{"compound": "orthorhombic Ba3 Bi1 Sb1 Sr1", "space_group": "Imm2", "method": "DFT-PBEsol", "average distance between Sr and its 5 nearest neighbours [Å]": 3.574}